PbSnCa2AsP [Pm, No. 6], m/n superlattice, m = 2, n = 2; r2SCAN meta-GGA; average distance between each Sn atom and its closest neighbour: 2.516 Å; average distance between each Pb atom and its closest neighbour: 2.602 Å